formula	case	functional	remark	photon energy at which the O K-edge absorption cross section first reaches 0.25 Mb [eV]	O K-edge absorption centroid position in the 528–548 eV window [eV]	E_peak (O K-edge XAS, peak 1 of 3) [eV]	energy of the 2nd of 3 peaks in the O K-edge XANES [eV]	E_peak (O K-edge absorption, peak 3 of 3) [eV]
a-InGaZnO₄ (cooling rate 3 K/ps)	O atom (neighbours In at 2.02 Å (which has 5 O), In at 2.05 Å (5 O), In at 2.17 Å (5 O); 2.24 Å from the defect) at an O vacancy (charge +2; the missing O was bonded to 3 In; nearest metals In at 2.3 Å, In at 2.6 Å, In at 2.7 Å, Ga at 2.8 Å and Ga at 3.1 Å), 1 eV broadening, energy scale calibrated to ZnO's measured peak	r2SCAN with half a core hole	such values missed their lab check; a learned potential made the glass	530.99	538.39	532.8	536.5	538.8